First-principles data

Task: estimate the r²SCAN result for BaSi2 (P4332) (-0.75% biaxial strain in the (001) plane).
Answer: energy relative to the unstrained cell 0.980 meV/atom and mean in-plane stress, positive in tension -0.776 GPa

Task: estimate the rev-vdW-DF2 result for SiTi3 (Pm-3n, no. 223) (in the V3Si lattice).
Answer: density of states within about 0.2 eV of the Fermi level 1.120 states/eV per atom

Q: What does LDA (VWN) give for Al4CuIr3 (P2/m, no. 10)?
A: The density of states within about 0.2 eV of the Fermi level is 0.349 states/eV per atom.

Q: What does r²SCAN give for Al5As7PSb3 (R3m, no. 160)?
A: The energy of formation is -0.26 eV per atom.